Computed values

According to r2SCAN meta-GGA, Cl in place of Sc at the Σ = 3 (112) symmetric tilt grain boundary (tilt axis [1-10]) in L1_2 Al3Sc (on the most open Sc site of the GB, 1 solute/1.64 nm²) (remark: not checked against measurements) has a segregation energy E_seg (zero: solute substituting in bulk Al3Sc, negative: bound) of -2.00 eV.